clean platinum (111) surface, reaction Ru(chd)(CO)3 → RuC9H8O3* (in which its Ru-C bond parts; Ru(chd)(CO)3 = tricarbonyl(1,3-cyclohexadiene)ruthenium), simulation cell cross-section 1.07 nm² / r2SCAN+rVV10 (remark: its electronic state is in doubt; the saddle may be that of another motion) / Ru-C distance at the transition state (a bond that the reaction breaks) 2.30 Å / lower bound on the transition state's imaginary frequency 38 cm-1